Computed values

| crystal | symmetry | theory | remark | result |
|---|---|---|---|---|
| Al1 Ga2 In2 P5 | Imm2 | PET-OMat-S (machine-learned potential) | - | shear modulus (Hill average) 39.61 GPa; Young's modulus (Hill average) 99.89 GPa; highest zone-centre vibration of the computed cell 412.2 cm⁻¹; energy of mixing from Ga4AlP5 and In4AlP5 in the Imm2 structure 7.769 meV/atom; Poisson's ratio (Hill average) 0.261; Vickers hardness (empirical estimate) 5.981 GPa |
| MgPbSn2Te4 | P2/m | PET-OMAD-S (machine-learned potential) | - | shear modulus (Hill average) 23.17 GPa; Young's modulus (Hill average) 58.72 GPa; Poisson's ratio (Hill average) 0.267; longitudinal speed of sound in a polycrystal 3.307 km/s; transverse speed of sound in a polycrystal 1.864 km/s; elastic Debye temperature 197.6 K |
| Mg1 Mo1 O4 | C2/c | rVV10 | - | shear modulus (Hill average) 40.66 GPa; Young's modulus (Hill average) 99.22 GPa; energy relative to the Cmcm structure 41.48 meV/atom; Poisson's ratio (Hill average) 0.220 |
| Co4 Fe1 Zn3 | P4/mmm | r2SCAN | doubtful | shear modulus (Hill average) 59.12 GPa; Young's modulus (Hill average) 157.1 GPa; elastic constant C11 190.1 GPa; elastic constant C12 127.4 GPa; elastic constant C13 139.4 GPa; elastic constant C33 186.1 GPa |
| Cs4 Cu1 K1 O2 S1 | P4/mmm | MACE-MPA-0+D3(BJ) (machine-learned potential) | - | shear modulus (Hill average) 9.34 GPa; Young's modulus (Hill average) 24.81 GPa; elastic constant C11 45.01 GPa; elastic constant C12 11.11 GPa; elastic constant C13 12.01 GPa; elastic constant C33 57.78 GPa |
| Mn3 V8 W1 | P-4m2 | SevenNet-0 (machine-learned potential) | - | shear modulus (Hill average) 48.52 GPa; Young's modulus (Hill average) 131.6 GPa; highest zone-centre vibration of the computed cell 279.8 cm⁻¹; energy of mixing from WV2 and MnV2 in the Fd-3m structure -2.286 meV/atom; Poisson's ratio (Hill average) 0.356; longitudinal speed of sound in a polycrystal 5.250 km/s |
| Co2 Fe3 | C2/m | MEAM (force field) | - | shear modulus (Hill average) 68.01 GPa; Young's modulus (Hill average) 183.3 GPa; Poisson's ratio (Hill average) 0.348; longitudinal speed of sound in a polycrystal 5.946 km/s; transverse speed of sound in a polycrystal 2.874 km/s; elastic Debye temperature 425.9 K |
| MgCuIn | F-43m | PET-OMAD-S (machine-learned potential) | - | shear modulus (Hill average) 20.24 GPa; Young's modulus (Hill average) 54.52 GPa; elastic constant C11 90.15 GPa; elastic constant C12 43.68 GPa; elastic constant C44 18.46 GPa; Poisson's ratio (Hill average) 0.346 |
| BeMg3Se4 | R3m | PET-OMat-S (machine-learned potential) | - | shear modulus (Hill average) 17.76 GPa; Young's modulus (Hill average) 47.53 GPa; elastic constant C11 72.64 GPa; elastic constant C12 35.68 GPa; elastic constant C13 32.18 GPa; elastic constant C33 97.99 GPa |
| Cs3 Nb1 O2 S2 | Imm2 | PET-OMat-S (machine-learned potential) | - | shear modulus (Hill average) 8.20 GPa; Young's modulus (Hill average) 19.70 GPa; Poisson's ratio (Hill average) 0.202; longitudinal speed of sound in a polycrystal 2.623 km/s; transverse speed of sound in a polycrystal 1.603 km/s; elastic Debye temperature 156.4 K |
| C4 Si3 Ti1 | P3m1 | PET-OMAD-S (machine-learned potential) | - | shear modulus (Hill average) 105.1 GPa; Young's modulus (Hill average) 267.1 GPa; elastic constant C11 391.9 GPa; elastic constant C12 108.9 GPa; elastic constant C13 80.57 GPa; elastic constant C33 427.0 GPa |
| Mo1 Nb1 Ru4 | P-6m2 | PET-OMat-S (machine-learned potential) | - | shear modulus (Hill average) 98.06 GPa; Young's modulus (Hill average) 261.4 GPa; Poisson's ratio (Hill average) 0.333; longitudinal speed of sound in a polycrystal 5.977 km/s; transverse speed of sound in a polycrystal 2.992 km/s; elastic Debye temperature 405.3 K |
| Al1 As3 B1 Ga1 | Imm2 | PBEsol | - | shear modulus (Hill average) 52.15 GPa; Young's modulus (Hill average) 130.1 GPa; Poisson's ratio (Hill average) 0.248; Vickers hardness (empirical estimate) 7.874 GPa; longitudinal speed of sound in a polycrystal 5.746 km/s |
| Ag1 Lu2 Sc3 Se8 | R3m | MACE-MPA-0 (machine-learned potential) | - | shear modulus (Hill average) 13.36 GPa; Young's modulus (Hill average) 36.98 GPa; elastic constant C11 72.22 GPa; elastic constant C12 42.32 GPa; elastic constant C13 41.42 GPa; elastic constant C33 83.06 GPa |
| Co2PtAl3 | P4/mmm | MACE-MPA-0 (machine-learned potential) | doubtful: it relaxed to a cell whose proportions differ from the given one's by over 8% | shear modulus (Hill average) 71.16 GPa; Young's modulus (Hill average) 190.2 GPa; elastic constant C11 261.1 GPa; elastic constant C12 147.4 GPa; elastic constant C13 175.4 GPa; elastic constant C33 225.9 GPa |
| Ca1 Cd3 Cl4 F4 | Pm | HSE06+D3(BJ) | - | shear modulus (Hill average) 13.70 GPa; Young's modulus (Hill average) 35.76 GPa; highest zone-centre vibration of the computed cell 368.8 cm⁻¹; energy of mixing from CdFCl and CaFCl in the R-3m structure -4.058 meV/atom; Poisson's ratio (Hill average) 0.305 |
| N2 O1 Zr2 | I4/mmm | SevenNet-0+D3(BJ) (machine-learned potential) | - | shear modulus (Hill average) 24.50 GPa; Young's modulus (Hill average) 69.22 GPa; elastic constant C11 140.7 GPa; elastic constant C12 110.2 GPa; elastic constant C13 124.0 GPa; elastic constant C33 252.5 GPa |
| C3 Nb2 Ta2 | R3m | PET-MAD-S 1.6 (machine-learned potential) | - | shear modulus (Hill average) 125.0 GPa; Young's modulus (Hill average) 320.1 GPa; elastic constant C11 430.8 GPa; elastic constant C12 144.2 GPa; elastic constant C13 150.5 GPa; elastic constant C33 433.2 GPa |
| Cs1 Li1 Na1 S4 Ta1 | I-4 | Hartree-Fock | - | shear modulus (Hill average) 9.21 GPa; Young's modulus (Hill average) 23.97 GPa; highest zone-centre vibration of the computed cell 459.1 cm⁻¹; energy of mixing from CsNa2TaS4 and CsLi2TaS4 in the I-42m structure -7.697 meV/atom; Poisson's ratio (Hill average) 0.301; longitudinal speed of sound in a polycrystal 3.204 km/s |
| Ag2 S2 Se1 Si1 Te1 Zn1 | Cm | MACE-MPA-0 (machine-learned potential) | - | shear modulus (Hill average) 14.63 GPa; Young's modulus (Hill average) 39.66 GPa; highest zone-centre vibration of the computed cell 417.0 cm⁻¹; energy of mixing from Ag2ZnSiS2Te2 and Ag2ZnSiS2Se2 in the Fmm2 structure -0.174 meV/atom; Poisson's ratio (Hill average) 0.355; longitudinal speed of sound in a polycrystal 3.638 km/s |
| As2 Y3 | R-3m | PET-OMat-S (machine-learned potential) | - | shear modulus (Hill average) 30.58 GPa; Young's modulus (Hill average) 77.26 GPa; elastic constant C11 107.0 GPa; elastic constant C12 20.15 GPa; elastic constant C13 33.86 GPa; elastic constant C33 99.92 GPa |
| Cd1 Mg2 S4 Zn1 | P-42m | PET-OMat-S+D3(BJ) (machine-learned potential) | - | shear modulus (Hill average) 20.30 GPa; Young's modulus (Hill average) 54.95 GPa; highest zone-centre vibration of the computed cell 356.6 cm⁻¹; energy of mixing from Mg3ZnS4 and Cd3ZnS4 in the P-43m structure 0.653 meV/atom; Poisson's ratio (Hill average) 0.354; longitudinal speed of sound in a polycrystal 5.201 km/s |
| TiZnIn2 | P4/mmm | PET-OMat-S (machine-learned potential) | - | shear modulus (Hill average) 40.21 GPa; Young's modulus (Hill average) 103.2 GPa; elastic constant C11 130.5 GPa; elastic constant C12 52.20 GPa; elastic constant C13 54.17 GPa; elastic constant C33 131.5 GPa |
| Ca1 Pt4 Y1 Zn2 | P-6m2 | PET-OMat-S (machine-learned potential) | - | shear modulus (Hill average) 36.27 GPa; Young's modulus (Hill average) 94.81 GPa; elastic constant C11 157.7 GPa; elastic constant C12 88.01 GPa; elastic constant C13 46.26 GPa; elastic constant C33 99.03 GPa |